Calculations on monoclinic Ge2Sc2S2Te3 (Cm) (1.5 GPa) with DFT (r2SCAN) yield a me* of 0.55 m₀.
Calculations on MgSnO2 (Imma) with AM05 yield a me* of 0.30 m₀.
With DFT (PBEsol), we obtain for trigonal MgCaZnO3 (P3m1) a me* of 0.29 m₀.
With DFT (PBE), we obtain for PbHfO3 (Pbam) (+1% uniaxial strain along [010]) a me* of 0.34 m₀.
With DFT (PBEsol), we obtain for rhombohedral AgTlGe2O6 (R-3) a me* of 0.29 m₀.
Calculations on monoclinic ordered Hf0.5Zr0.5O2 (Pc) (-0.8% biaxial strain parallel to (001)) with DFT (PBE) yield a me* of 1.85 m₀.
Calculations on tetragonal Cu2PbGeS4 (I-4) (+2.4% biaxial strain parallel to (001)) with DFT (r2SCAN) (remark: doubtful) yield a me* of 0.39 m₀.
Calculations on monoclinic Mg2ZnO3 (C2/m) with PBE+D3(BJ) yield a me* of 0.30 m₀.
With GLLB-SC, we obtain for tetragonal Ge2Si (I-4m2) ((110) biaxial strain, ε∥ = +2%, ε⊥ = 0) a me* of 0.27 m₀.
With AM05, we obtain for hexagonal CO2 (P6_222) (3 GPa) a me* of 1.17 m₀.
Calculations on trigonal Cd3BeS2Se2 (P3m1) with RPBE yield a me* of 0.14 m₀.
Calculations on monoclinic ordered Mg0.25Hg0.75S (Pm) with vdW-DF-C09 yield a me* of 0.06 m₀.
Calculations on NaLaTi2O6 (P4/mmm) with LDA+U (remark: doubtful) yield a me* of 0.68 m₀.
With DFT (PBE), we obtain for tetragonal La2YSc3O9 (P4/mmm) a me* of 0.79 m₀.
Calculations on Sr2BiTaO6 (Pmm2) with DFT (PBEsol) yield a me* of 2.21 m₀.
Calculations on tetragonal ordered Hf0.25Zr0.5Ti0.25O2 (I-4) (uniaxially strained by +3% along [001]) with DFT (PBEsol) yield a me* of 2.92 m₀.
With DFT (PBEsol), we obtain for rhombohedral ordered In0.5Sc0.5N (R3m) a me* of 0.20 m₀.
Calculations on tetragonal MgTiO3 (P4mm) with DFT (PBE) (remark: doubtful) yield a me* of 1.01 m₀.
With DFT (PBEsol), we obtain for Sr2HfTiO6 (P4/mmm) (-2% uniaxial strain along [100]) a me* of 0.59 m₀.
With DFT-LDA, we obtain for orthorhombic Ag5PS4Cl2 (Amm2) (+1.6% biaxial strain parallel to (010)) a me* of 0.23 m₀.
Calculations on ZrSn3C4 (P-43m) (+1.5% uniaxial strain along [001]) with DFT (PBEsol) yield a me* of 0.39 m₀.
With r²SCAN+D3(BJ), we obtain for hexagonal ordered InSe0.5S0.5 (P-6m2) (-2% biaxial strain parallel to (0001)) a me* of 0.17 m₀.
With DFT (PBE), we obtain for Ag2GaAlO4 (P-6m2) a me* of 0.41 m₀.
With DFT (r2SCAN), we obtain for ScB4N5 (R3m) a me* of 2.76 m₀.